Calculations on the CsSnFBr2 (010) surface (P2_1/m) (6.6 Å film) with DFT (r2SCAN) yield a surface energy of 0.20 J m-2. Calculations on the La3Co2Ga3 (010) surface (C2/m) (4.4 Å film) with DFT (PBEsol) yield a surface energy of 1.24 J m-2.